First-principles data

Fe8Co4SiGe3 (P-43m) by SevenNet-l3i5 (machine-learned potential) → longitudinal speed of sound in a polycrystal 5.143 km/s, transverse speed of sound in a polycrystal 2.094 km/s, elastic Debye temperature 312.4 K
orthorhombic ordered Co2Si0.5Ge0.5 (Pmc21), using the Ru4SiGe cell parameters by GGA-PBEsol → longitudinal speed of sound in a polycrystal 3.976 km/s, transverse speed of sound in a polycrystal 2.304 km/s, elastic Debye temperature 321.9 K